At the PBEsol level, Pd8GeSi3 [Pm] shows a mean bond length between the Pd site and its 13 nearest neighbours of 2.820 Å.